{"formula": "Zr4NbAl3", "sg": "C2/m", "xc": "DFT-r2SCAN", "N_4d(EF) of Zr in states/(eV·Zr atom)": 0.92, "N_4d(EF) of Nb in states/(eV·Nb atom)": 1.30, "N_3p(EF) of Al in states/(eV·Al atom)": 0.24}